When the reaction O-H* + Ru(EtCp)2 → O-Ru(EtCp)* + EtCpH (Ru(EtCp)2 = bis(ethylcyclopentadienyl)ruthenium) on methylated a-SiO2 (SiOCH model) with 2.8 Si-CH3 and 1.4 OH per nm² (1.45 nm² cell) is calculated with r2SCAN+rVV10 (remark: this method missed its lab check on barriers; a higher saddle may lie on the way; one patch of a glass that a learned potential made; the slab may have a lower form), the activation barrier (from the adsorbed state) is 2.02 eV and the transition-state energy (relative to the separated reactants) is 1.18 eV.
When the surface formed by adsorbing 8.7 HF per nm² on hydroxylated MgO(111) with 13.1 bridging OH groups per nm² (0.92 nm² cell) is calculated with r2SCAN+rVV10 (remark: a rebuilt layer, which a real surface needn't reach), the mean Bader charge (added F bonded to 3 Mg) is -0.91 e and the mean F-Mg bond length (added F bonded to 3 Mg) is 1.987 Å.
We ran r²SCAN on the Al-rich antiphase domain boundary on (1 0 0), displacement 1/2[1 -1 1], in CsCl-type ScAl (remark: without spin, though a magnetic state lies lower) and found that its radius of the largest interstitial hole, to the nearest nucleus is 1.93 Å.
We ran CCSD(T) with measured sublimation enthalpies and rev-vdW-DF2's formation energy of the solid on TaSi2(s) formation via TaI5(g) + 13/12 Si3H8(g) → TaSi2(s) + 5/4 SiI4(g) + 13/3 H2(g) and found that its reaction enthalpy at 298 K is -2.42 eV.
When the transfer of hfac from adsorbed SiOC(CF3)(CHC(CF3)(O)) to the Ru(0001) surface to leave an adsorbed Si atom (hfac: hexafluoroacetylacetonate) is calculated with optB88-vdW//rev-vdW-DF2 (remark: the same calculation in rev-vdW-DF2 missed its lab check), the activation barrier from the adsorbed reactant is 0.45 eV.
When gaseous CrS (name: chromium monosulfide) is calculated with ωB97M-V//ωB97X-D3(BJ) (remark: spin-contaminated), the change in the cation's energy on relaxing from the neutral's geometry is -0.01 eV and the change in the anion's energy on relaxing from the neutral's geometry is 0.00 eV.
When a shorted capacitor of polar (Pca21) Hf0.5Zr0.5O2 (001) between W(110) electrodes (8 cation planes thick, ordered alloy, bcc W strained to fit the film, abrupt single-domain model, polarization counted from cubic fluorite, with 1/2 O removed for each outermost cation at its top interface, polarized toward the top interface) is calculated with PBEsol on r2SCAN+rVV10 geometries (remark: not checked against measurements; includes any change in the interface's reconstruction), the energy change from the stoichiometric interface (relative to O2 at 0 K, uncorrected) is 4.52 eV per O removed.
We ran r2SCAN+rVV10 on MoO2Br2 adsorbed on native oxide of molybdenum, modeled as amorphous MoO3 with 4.1 OH per nm² (1.46 nm² cell) (remark: not checked against measurements; one patch of a glass that a learned potential made) and found that its molecular adsorption energy (negative if bound) is -0.96 eV.